First-principles data

[r2SCAN] SrCu2P4 (I4/mmm): density of states within about 0.2 eV of the Fermi level = 0.291 states/eV per atom